AlB2-type manganese diboride, face: (0 0 1) by r2SCAN → surface energy of the most stable (001) termination 2.10 J/m², Φ_(001) (most stable termination) 3.54 eV
AgI [F-43m], face: (0 0 1) by r2SCAN+rVV10 → surface energy of the most stable (001) termination 0.20 J/m²
ordered In0.75Al1.25O3 [Ia-3d, No. 230] by r2SCAN → surface energy of the most stable (001) termination 1.43 J/m²